First-principles data

Q: What does PBEsol on rescaled r²SCAN geometries give for B trapped at a vacancy of N in Ta2N (P-31m) (the lowest of the inequivalent N sites) (remark: not checked against measurements; the lowest interstitial has a host atom off its site, which may take a high barrier to reach; in the undisturbed crystal it would dissolve less, bind to vacancies more strongly and perhaps move faster)?
A: The log₁₀ c$_v$ for 50% B trapping at 100 °C (c$_v$ in vacancies per host atom) is -28.1, the log₁₀ c$_v$ for 50% B trapping at 400 °C (c$_v$ in vacancies per host atom) is -15.4 and the log₁₀ c$_v$ for 50% B trapping at 800 °C (c$_v$ in vacancies per host atom) is -9.6.